Simulation summary

Ba2H3Cl (P-3m1) by HSE06 → calculated band-gap energy 3.01 eV
trigonal CsPb2F5 (P-3m1, no. 164) by HSE06 → calculated band-gap energy 5.01 eV
rhombohedral K2Mn2O3(SeO3)2 (R3m, no. 160) by r²SCAN+U → calculated band-gap energy 2.17 eV
tetragonal LiBePO4 (I-4, no. 82) by DD-r²SCANH → calculated band-gap energy 11.33 eV
rhombohedral NaBiF6 (R-3, no. 148) by PBE → calculated band-gap energy 2.97 eV
trigonal K2Cu8S7 (P3m1, no. 156) by r2SCAN → calculated band-gap energy 0.00 eV
alpha-CsCrCl3 by PBE → calculated band-gap energy 0.11 eV
tetragonal Be5Se4I2 (P-4m2, no. 115) by HSE06 → calculated band-gap energy 2.94 eV